First-principles data

Crystal & Space group & System & Functional & Result \\
\hline
InGaMgO4 (indium gallium magnesium oxide) & R3m, No. 160 & N_{O} defect (next to 3 In and 1 Mg), dopant: N, 25% & PBEsol & total spin moment ms of the cell 1 Bohr magnetons; maximum site-projected spin moment 0.716 Bohr magnetons \\
TiHfZrNbO8 & Pmmm, No. 47 & - & MACE-MPA-0 (machine-learned potential) & formation energy from the elements -3.21 eV/atom \\
CoNiSi4 (cobalt nickel silicide) & R-3m, No. 166 & (11-20) face, film thickness 7.5 Å & SevenNet-0 (machine-learned potential) & surface energy 1.00 J m⁻² \\
α-Ta2C & P-3m1, No. 164 & Vac_{Ta} (q = 0) defect, cell size N_atoms = 27 & optB88-vdW & density of states N(E) averaged over approximately EF ± 0.4 eV 0.421 states/eV per atom \\